Computed values

CCCH(O)O* → CCCHO* + O* on Ir(100) | harmonic transition-state theory on optB88-vdW//rev-vdW-DF2 (remark: the same calculation in rev-vdW-DF2 missed its lab check on barriers) | log10 of the rate constant of the forward reaction in s⁻¹ at 200 °C: 12.3 | log10 of the rate constant of the forward reaction in s⁻¹ at 300 °C: 12.5 | log10 of the rate constant of the forward reaction in s⁻¹ at 400 °C: 12.7 | log10 of the reverse rate constant in s⁻¹ at 300 °C, per site at unit coverages: 4.7